First-principles data

Compound & Symmetry & System & Functional & Remark & Mean atomic volume [A^3/atom] \\
\hline
trigonal Pd$_{2}$AuIn$_{2}$ & P3m1 & - & PBEsol & - & 18.9 \\
MgHg2ZnSe4 & P-42m & - & PET-OMat-S (machine-learned potential) & - & 27.9 \\
trigonal GeSi$_{2}$ & P3m1 & ε_[0001] = +1.2%, uniaxial & WC & - & 21.1 \\
trigonal Li$_{3}$LaAs$_{2}$ & P$\bar{3}$m1 & - & PBEsol & - & 18.6 \\
Mo2Si & P-62m & - & PBEsol & - & 14.3 \\
orthorhombic WAlS$_{4}$ & Cmmm & - & PBEsol & - & 18.6 \\
orthorhombic CuPt$_{2}$NiAl$_{4}$ & Cmmm & - & PET-OMat-S (machine-learned potential) & doubtful: it relaxed to a cell whose proportions differ from the given one's by over 8% & 13.7 \\
cubic MgScCuSn & F$\bar{4}$3m & - & SOGGA11 & - & 20.6 \\